NbRuBe4 (space group F-43m) was studied in r²SCAN, where its average volume per atom equals 10.3 Å³/atom.
Within HSE06, double perovskite Ba2MnWO6 is found to have a theoretical band gap of 3.19 eV.